With hybrid DFT (HSE06), we obtain for Y6MoO12 in R-3 a formation energy from the elements of -3.4 eV per atom.
Calculations on Ra5Sb4Te3 in P-3m1 with r2SCAN+rVV10 yield a mass per unit volume of 6.50 g/cm3, an E_compound − E_competing phases of 35 meV per atom, a cohesive energy per atom of 3.62 eV per atom and a D(EF) of 0.13 per eV per atom.
Calculations on Li2Bi2GaO5(OH)5 in P1 with r2SCAN+D4 yield a magnetic moment of 0.0 μB per atom.
With DFT (r2SCAN), we obtain for LiTlSiO4 in Pnma a mass per unit volume of 6.12 g/cm3, an E_compound − E_competing phases of 21 meV per atom and a cohesive energy per atom of 4.87 eV per atom.
With r2SCAN+rVV10, we obtain for Fe2Ga5Al in C2/m a shear elastic modulus of 78 GPa and a Young's modulus of 194 GPa.
With DFT (r2SCAN), we obtain for Zn19Hf20N40 in Cm a mass per unit volume of 9.26 g/cm3, an E_compound − E_competing phases of 47 meV per atom, a cohesive energy per atom of 5.53 eV per atom and a D(EF) of 0.22 per eV per atom.
Calculations on Tl3Hf4Zr2N4 in P-6m2 with DFT (r2SCAN) yield a magnetic moment of 0.0 μB per atom.
With r2SCAN+rVV10, we obtain for Pd7Bi8 in P-3m1 a shear elastic modulus of 26 GPa and a Young's modulus of 72 GPa.
With DFT (r2SCAN), we obtain for CoNi3Ge4(011) in Pm (remark: on the first side of (011), nearest to Co) an activation barrier Ea for dissociative adsorption of H2(g) calculated with the r2SCAN functional of 0.12 eV.
Calculations on In8Ga24P31N in P1 with r2SCANh yield a formation energy from the elements of -0.5 eV per atom.
Calculations on Ti2TaMo3Ru in Pnma (compare: mixture) with RPBE yield a volume V from the Hammer–Hansen–Nørskov functional (RPBE) of 16.09 Å3/atom and a RPBE enthalpy of formation ΔHf at 0 K of -0.303 eV per atom.
Calculations on Ca5Nb35C39 in P4/m with DFT-LDA yield a formation energy from the elements of -0.5 eV per atom.
With DFT (r2SCAN), we obtain for ZrPtAu2 in Pmmn a mean atomic volume of 18 Å3/atom.
With DFT (r2SCAN), we obtain for ZrZnSi(013) in Pnma a workfunction of 4.1 eV.
Calculations on v_O^0 in NaCaMg4Cr4Si5O20(AsO4) in I-4c2 with r2SCAN+U yield a change in net magnetic moment per vacancy of 0.00 μB.
With DFT (r2SCAN), we obtain for CsC4Bi2Se in P2/m a mass per unit volume of 5.77 g/cm3, an E_compound − E_competing phases of 57 meV per atom, a cohesive energy per atom of 5.06 eV per atom and a D(EF) of 0.10 per eV per atom.
Calculations on RhPd3Bi8 in R-3 with r2SCAN+rVV10 yield a mass per unit volume of 11.51 g/cm3, an E_compound − E_competing phases of 37 meV per atom, a cohesive energy per atom of 3.48 eV per atom and a D(EF) of 0.39 per eV per atom.
With r2SCAN+rVV10, we obtain for Ga2Al2Ge9SiO26 in P-1 a bulk modulus B0 of 247 GPa.
With the study of doping limits (r2SCAN+rVV10, against HSE06's band edges), we obtain for Ge3Se2S in P3m1 a p-type pinning energy relative to the VBM of -0.47 eV and an n-type pinning energy below the CBM of 0.60 eV.
With r2SCAN+U+rVV10, we obtain for Tl16La16PdTi15O64 in P4mm a formation energy from the elements of -2.9 eV per atom.
Calculations on LaTa8C8 in Cmmm with DFT (r2SCAN) (remark: the magnetic order is undecided) yield a maximum magnetic moment on an individual atom of 0.10 μB, a saturation magnetization of 0.04 T and an absolute spin polarisation at the Fermi level of 4 %.
With DFT (r2SCAN), we obtain for Pr2IrAg in P2_1/m a formation energy from the elements of -0.5 eV per atom.
Calculations on SrLa7Ti8Sb8O48 in P1 with hybrid DFT (HSE06) yield a mean atomic volume of 14 Å3/atom.
Calculations on La2BeO4 in P-6m2 with hybrid DFT (HSE06) yield a calculated VBM–CBM gap of 3.5 eV.
Calculations on Ti7Pt6Cu3N3 in Pm-3m with DFT (r2SCAN) yield a mean atomic volume of 13 Å3/atom.
With DFT (r2SCAN), we obtain for Ba2Sr2CdSc2HfO8Te2 in I-4m2 a mass per unit volume of 6.11 g/cm3, an E_compound − E_competing phases of 8 meV per atom and a cohesive energy per atom of 5.86 eV per atom.
With r2SCAN+rVV10, we obtain for Sn3GeSe4 in Pmc2_1 a mean atomic volume of 26 Å3/atom.
With r2SCANh, we obtain for CuMg23W7ReO48 in P1 a calculated VBM–CBM gap of 1.5 eV.
Calculations on NaBiTiO4 in P2_1/c with r2SCAN+rVV10 yield a formation energy from the elements of -2.4 eV per atom.
Calculations on BiCl3 in P63/mmc with r2SCAN+D4 yield a formation energy from the elements of -1.1 eV per atom. In the lab, BiCl3 (phase not stated) shows a formation enthalpy of -0.982 eV/atom (298 K).
With hybrid DFT (HSE06), we obtain for orthorhombic K3SbS4 a calculated Eg^dir of 3.40 eV and a bandgap calculated with spin–orbit coupling (SOC) of 3.39 eV.
Calculations on Y11Ga20AlO48 in C2 with r2SCANh yield a calculated VBM–CBM gap of 4.9 eV.